crystal	space group	method	result
ZnMoO4	P2/c	r2SCAN with independent particles and HSE06's gap	electronic permittivity by independent particles 5.64; Abbe number 16.9; spread of the onset of absorption between polarisations 0.28 eV; absorption coefficient at 589 nm 0.00 per μm
ordered Mg0.5Zn0.5TiO3	R3, rhombohedral	r2SCAN	formation energy -2.92 eV/atom